First-principles data

At the r2SCAN+rVV10 level, Y2OBr3 (space group C2/m) shows a b-axis hole mass mh,b of 4.8 m_0 and a mh* along a of 45 m_0.
At the r2SCAN+rVV10 level, C₄H₈B₈N₂ (space group C2/c) shows a mh* (6° from a) of 1.1 m_0, a b-axis hole mass mh,b of 2.7 m_0 and a mh* (6° from c*) of 12 m_0.
At the DFT-r2SCAN level, BiCuOS (bismuth copper oxysulfide) (space group C222₁) shows a hole effective mass along c of 0.96 m_0, a mh* along a of 1.4 m_0 and a b-axis hole mass mh,b of 20 m_0.
According to DFT-r2SCAN, CsLiRe₂O₈ (space group P3̄m1) has a hole effective mass in the ab plane of 3.8 m_0.
According to r2SCAN+rVV10, K₃Bi₂TiTe₆ (space group C2/m) has a b-axis hole mass mh,b of 0.48 m_0, a valence-band hole effective mass at an angle of 20° to the reciprocal axis a* of 1.4 m_0 and a hole effective mass at 20° from the c axis of 5.8 m_0.
According to DFT-r2SCAN, Zn₃Se₂S (space group Cc) has a hole effective mass perpendicular to the ab plane of 0.51 m_0, a mh* along a of 0.88 m_0 and a b-axis hole mass mh,b of 0.96 m_0.
At the r2SCAN+rVV10 level, Cs₂CuHgBr₆ (space group I4/mmm) shows a hole effective mass in the ab plane of 2.1 m_0 and a hole effective mass along c of 3.9 m_0.
At the DFT-r2SCAN level, SrV₂O₆ (strontium metavanadate) (space group C2/c) shows a hole effective mass at 19° from the c axis of 7.6 m_0, a b-axis hole mass mh,b of 14 m_0 and a valence-band hole effective mass at an angle of 19° to the reciprocal axis a* of 15 m_0.
At the DFT-r2SCAN level, Sr2ZnGe2O7 (space group P-421m) shows a hole effective mass in the ab plane of 7.3 m_0 and a hole effective mass along c of 7.9 m_0.
At the DFT-r2SCAN level, Na₃TbHo₂S₆ (space group C2/m) shows a mh* along a of 0.79 m_0, a b-axis hole mass mh,b of 0.79 m_0 and a hole effective mass perpendicular to the ab plane of 2.7 m_0.
According to r2SCAN+rVV10, C19H16N2O2 (space group P-1) has a hole mass 11° off [011] of 17 m_0 and a hole mass 12° off [011̄] of 26 m_0.
According to r2SCAN+rVV10, In2Te5 (space group C2/m) has a b-axis hole mass mh,b of 0.21 m_0, a hole effective mass at 24° from the c axis of 0.49 m_0 and a valence-band hole effective mass at an angle of 24° to the reciprocal axis a* of 1.8 m_0.
At the DFT-r2SCAN level, Ba3NdRu2O9 (space group P63/mmc) shows a hole effective mass in the ab plane of 12 m_0 and a hole effective mass along c of 11 m_0.
According to r2SCAN+rVV10, C5H12ClN (space group P21/c) has a b-axis hole mass mh,b of 4.9 m_0, a mh* (17° from a) of 10 m_0 and a mh* (17° from c*) of 25 m_0.
According to DFT-r2SCAN, TlIn2IO8 (space group Cmmm) has a hole effective mass along c of 1.0 m_0, a mh* along a of 1.1 m_0 and a b-axis hole mass mh,b of 12 m_0.
According to DFT-r2SCAN, Er₃CrS₆ (space group Pnnm) has a b-axis hole mass mh,b of 0.48 m_0, a hole effective mass along c of 0.87 m_0 and a mh* along a of 2.9 m_0.
According to r2SCAN+rVV10, C₁₄H₁₈O₃ (space group P2₁) has a hole effective mass at 9° from the c axis of 8.9 m_0, a b-axis hole mass mh,b of 12 m_0 and a valence-band hole effective mass at an angle of 9° to the reciprocal axis a* of 26 m_0.
At the r2SCAN+rVV10 level, HgP₂ (space group R3m) shows a hole effective mass in the ab plane of 0.44 m_0 and a hole effective mass along c of 3.5 m_0.
At the r2SCAN+rVV10 level, Li₂Tl₂NpTe₄ (space group C2/m) shows a hole mass 27° off [101] of 0.88 m_0, a b-axis hole mass mh,b of 1.0 m_0 and a hole mass 12° off [101̄] of 3.0 m_0.
At the r2SCAN+rVV10 level, BaYAgTe2Se (space group Cmcm) shows a mh* along a of 0.29 m_0, a b-axis hole mass mh,b of 0.61 m_0 and a hole effective mass along c of 1.2 m_0.
According to r2SCAN+U, MnInCr₂O₆ (space group P1) has a hole mass 12° off [101̄] of 2.5 m_0 and a hole mass 20° off [11̄1] of 17 m_0.
According to DFT-r2SCAN, KNaS (space group Pnma) has a mh* along a of 2.5 m_0, a hole effective mass along c of 3.8 m_0 and a b-axis hole mass mh,b of 3.9 m_0.
According to r2SCAN+rVV10, NaLiNpBr₆ (space group P3̄1c) has a hole effective mass in the ab plane of 31 m_0 and a hole effective mass along c of 24 m_0.
According to DFT-r2SCAN, K2Mg2PoO6 (space group C2/m) has a b-axis hole mass mh,b of 3.5 m_0, a mh* (7° from a) of 4.8 m_0 and a mh* (7° from c*) of 9.8 m_0.
At the DFT-r2SCAN level, Rb2CaPu3O12 (space group C2) shows a b-axis hole mass mh,b of 4.0 m_0.
According to r2SCAN+U, BiNiO(AsO₄) (space group P1̄) has a hole effective mass mh* at 2° from [010] of 2.0 m_0, a mh* (10° from a) of 6.4 m_0 and a mh* (9° from c*) of 15 m_0.
At the r2SCAN+rVV10 level, Pb2ScInBr8 (space group P2/m) shows a b-axis hole mass mh,b of 0.36 m_0, a mh* along [101̄] of 1.1 m_0 and a hole mass 4° off [101] of 5.5 m_0.
According to r2SCAN+rVV10, KBeInCl₄ (space group P2₁/m) has a b-axis hole mass mh,b of 0.75 m_0, a mh* (16° from c*) of 1.8 m_0 and a mh* (16° from a) of 14 m_0.
At the DFT-r2SCAN level, Li₅ReO₅ (space group C2/m) shows a b-axis hole mass mh,b of 2.2 m_0 and a hole mass 26° off [101] of 3.1 m_0.
At the DFT-r2SCAN level, NaEuBO₃ (space group C2/m) shows a mh* along a of 10 m_0 and a b-axis hole mass mh,b of 16 m_0.
At the DFT-r2SCAN level, NaLiCu₂F₈ (space group I422) shows a hole effective mass in the ab plane of 4.7 m_0 and a hole effective mass along c of 10 m_0.
At the DFT-r2SCAN level, Bi₂Mg₄O₉ (space group P3̄c1) shows a hole effective mass in the ab plane of 7.1 m_0 and a hole effective mass along c of 2.8 m_0.